Computed values

Crystal & Symmetry & Method & Remark & Enthalpy of mixing ΔH$_{mix}$ from the R$\bar{3}$ end members BaGe$_{7}$P$_{12}$ and BaGe$_{7}$As$_{12}$ [meV per atom] \\
\hline
BaGe$_{7}$As$_{6}$P$_{6}$ & P$\bar{1}$ & rVV10 & doubtful: it includes the strain energy of another functional's geometry & 15.55 \\